At the r2SCAN level, a neutral V-on-Fe antisite in V6MoFe (space group Pm-3) (32-atom cell, from the pure elements) shows a formation energy of 0.19 eV. At the HSE06 level, selenium-site antimony in fischesserite (Ag₃AuSe₂) (1 out of 8) (remark: doubtful: it includes the strain energy of another functional's geometry) shows a substitution energy of 1.17 eV. At the PBEsol level, Co6PtNi2Al3 (space group P-1) shows a lattice constant a of 4.392 Å, a lattice constant b of 5.055 Å and a lattice constant c of 6.676 Å. At the HSE06 level, lanthanum-site yttrium in trigonal Al₃CuLa₃Pd₂ (space group P31m) (1 out of 9) shows a density of states within about 0.4 eV of the Fermi level of 0.428 states/eV per atom. At the SOGGA11 level, Sc substituting for Zr (site 2 of 4) in Zr4V3N7 (space group R3m) (8.33% Sc) (remark: doubtful: the cells may differ in a second way, such as a distortion that only some of them made, so their differences needn't come from the stated change) shows a density of states within about 0.4 eV of the Fermi level of 0.548 states/eV per atom. According to HSE06, a neutral germanium antisite on the gallium site in tetragonal Ca₅GaGe₂ (space group I4/mcm) (32 atoms per supercell) (remark: doubtful: the average over energy may be far from the value at the Fermi level itself, and can even change the other way) has a density of states within about 0.4 eV of the Fermi level of 0.438 states/eV per atom. According to r2SCAN+rVV10, Cd substituting for Au in Ti2VAu (space group P4/mmm) (1 in 8) has a substitution energy of 1.15 eV. At the PBEsol level, a two-dimensional (2D) nanosheet of SeSn shows a calculated widest gap near the Fermi level of 0.610 eV and a calculated gap between filled and empty levels of 0.610 eV.